Simulation summary

crystal & symmetry & case & method & remark & result \\
\hline
clean Mo(100) + 2.5 Cl/nm² & - & recoil ejection of MoCl from the surface, kick along the outward normal to the group MoCl as a whole with ligands that it shared with its neighbours, which has 9 Mo-Mo and 1 Cl-Mo bonds to the surface and whose Mo lies 2.12 Å below the highest atom, 0.79 nm² cell at 0 K, one trajectory after a recoil of 8.093 eV & r2SCAN molecular dynamics & - & max. MoCl restoring force 4.11 eV/Å; MoCl rise at max. force 0.62 angstrom; ejection angle from the surface normal as the MoCl clears the surface 34 deg; lateral center-of-mass kinetic energy of MoCl upon detachment from the surface 0.17 eV; internal (rotational + vibrational) kinetic energy of the ejected MoCl as it comes clear 0.24 eV; kinetic energy of the substrate when the MoCl group clears the surface 0.27 eV \\
o-hafnium dioxide & Pca2_1, no. 29 & La–Zr defect pair (La(Hf)–Zr(Hf)), charge 0, spin 1/2, about C1 symmetry, nucleus: Hf with 7 O at 2.02 to 2.25 Å, 2.1 Å from the atom with the most spin & PBEsol on HSE06 geometries & a lower, rearranged state exists; the electron may be partly the host's own; the isotropic part lacks core polarization & ¹⁷⁷Hf Fermi contact hyperfine interaction -16.9 MHz; dipolar ¹⁷⁷Hf hyperfine coupling constant T (A∥ = a_iso + 2T) -0.71 MHz \\
ordered Ga0.25Al0.75P & P-43m, no. 215 & Cr interstitial (Cr(i)), an ordered alloy & hybrid DFT (HSE06) & a lower state may be missing; a charge may not be stable; this method missed its lab check & upper limit of the stable charge-state range 2 e \\
4H-carborundum & P6_3mc, no. 186 & P–vacancy defect pair (P(C)–v(C)), on the hexagonal site of C and the quasi-cubic site of C, net spin 1 μB at charge +2 and 0 μB at charge +1, in a metastable form at charge +2 & DFT (r2SCAN) & - & ΔQ in the one-dimensional configuration coordinate diagram (+2/+1) 1.64 amu^½ Å; maximum atomic displacement between charge states +2 and +1 0.17 angstrom \\
amorphous indium-gallium oxide (1:2 In:Ga) & - & Ga atom (bonded to 4 O at 1.80 to 1.91 Å) (the 3rd highest in coupling of 3 such), defect-free, quenched sample 7 & HSE06 on r2SCAN geometries & such values missed their lab check; a learned potential made the glass; the sign means little, as η is near 1 & ⁷¹Ga QCC (C_Q) -19.9 MHz \\
wurtzite gallium(III) nitride & P6_3mc, no. 186 & P–P defect pair (P(N)–P(N)), charge +1, spin 1/2, about Cs symmetry, nucleus: Ga with 2 N at 1.87 Å and 2 P at 2.23 Å, 2.23 Å from the atom with the most spin & r2SCAN on HSE06 geometries & this charge is never the stable one; the sign means little, as η is near 1 & ⁶⁹Ga quadrupolar coupling constant C_Q 33.1 MHz \\
cubic BN (F-43m) with Si on 6.25% of the B sites (5.3×10²¹ cm⁻³) & - & periodic array of neutral dopants, at the undoped r2SCAN lattice, no spin-orbit coupling & DFT (r2SCAN) & the same calculation in HSE06 missed its lab check & calculated Δ(E_C − E_V) of the pristine host with the same density n of jellium-compensated electrons -0.047 eV; electron optical mass in the jellium-doped pure host at equal carrier density 0.478 m_e; bare free-carrier plasmon energy of the impurity-free host with the same number of added electrons in jellium 3.91 eV \\
ZrN (zirconium mononitride) & Fm-3m, no. 225 & in compression along [110], other stresses relaxed & DFT (r2SCAN) & - & strain energy at 0.8% compressive strain 0.9 meV/atom; strain energy at 2% compressive strain 5.5 meV/atom; strain energy at 4% compressive strain 22.9 meV/atom; strain energy at 6% compressive strain 54.0 meV/atom; strain energy at 8% compressive strain 101.0 meV/atom; strain energy at 10% compressive strain 165.1 meV/atom \\